DFT results

- Zn$_{3}$STe$_{2}$ [Cmc2$_{1}$]: Stillinger-Weber (force field) (remark: without LO-TO splitting) top zone-centre optical mode 432 cm-1
- VGe2 [I4/mmm]: DFT (LDA) formation energy from the elements -0.22 eV/atom
- Ag$_{2}$TiCl$_{6}$ [R-3]: AM05 formation energy from the elements -0.98 eV/atom
- OF2 [I41/amd]: GW (G0W0 from r2SCAN) calculated bandgap energy 9.35 eV